First-principles data

With r2SCAN+rVV10, we obtain for the etch step (*O)Si(OH)3 + H2O(g) → *OH + Si(OH)4(g) (H2O breaking the last Si-O back bond, with a neighbouring group of the surface as the proton's relay; once the site has reacted with 2 H2O) on amorphous SiO2 with 1.4 free OH per nm² (at the Si that starts bonded to O at 1.62, O at 1.63, O at 1.63 and O at 1.64 Å, whose 1.64 Å bond breaks, 1.45 nm² cell) (remark: one patch of a glass that a learned potential made; one site of one small amorphous model; the surface is metastable, as it has a lower form) a computed pre-reaction bandgap of the thin slab with surface states of 5.92 eV and a computed E_LUMO − E_HOMO of the reacted thin slab (surface states counted, any gas product removed) of 5.99 eV.